## Ag5Cu3 in P2/m, biaxial ε_∥ = +0.8%, (001) plane
PET-OMAD-S (machine-learned potential) results
cell volume per atom: 14.8 Å3/atom

## Mg2V2O7 (magnesium pyrovanadate) in P-1, uniaxial [010] strain of +1%, laterally clamped
HSE06 hybrid DFT results
average nearest-neighbor distance: 1.746 angstrom
minimum first-shell coordination distance d_min of V: 1.616 angstrom
maximum first-shell bond length around vanadium: 1.801 angstrom

## POCl3 in Pmn21
B3LYP results
computed VBM–CBM gap: 6.70 eV

## scheelite-type yttrium orthovanadate, uniaxial strain ∥ [001]: -4.5%
TM results
remark: doubtful
electron effective mass m*: 3.28 m0

## MnHfSb2 in P-3m1
r2SCAN meta-GGA results
net spin moment: 1.06 Bohr magnetons per atom

## FeNi12Ag3 in P4/mmm
DFT (PBEsol) results
remark: without LO-TO splitting
highest optical phonon frequency at Γ: 288 cm-1

## V2PdAu in P4/mmm
DFT-LDA results
θ_D^el: 397.9 K

## Rb2SiH6 in Fm-3m, biaxial ε_∥ = -3%, (111) plane
DFT (PBEsol) results
cell volume per atom: 13.5 Å3/atom

## Sc2Pd3Ag in P4mm
DFT-LDA results
computed VBM–CBM gap: 0.00 eV

## Pb3Zn3S2Se4 in P3m1
DFT-LDA results
enthalpy of formation: -0.47 eV/atom

## VW2Si6 in Immm
DFT (PBEsol) results
DOS within ~0.2 eV of E_F: 0.303 states/eV per atom

## Ga2BPAs2 in Imm2, +1% biaxial strain in the (001) plane
DFT-LDA results
electron effective mass m*: 0.31 m0